DFT results

Q: What does PET-MAD-S 1.6 (machine-learned potential) give for Nb2WB6 [R-3m] (remark: doubtful: the cell and its end members may not have kept one structure)?
A: The energy of mixing from NbB2 and WB2 in the P6/mmm structure is -10.02 meV/atom.

Q: What does PET-MAD-S 1.6 (machine-learned potential) give for NbW2B6 [R-3m, No. 166] (remark: doubtful: the cell and its end members may not have kept one structure)?
A: The energy of mixing from NbB2 and WB2 in the P6/mmm structure is -15.72 meV/atom.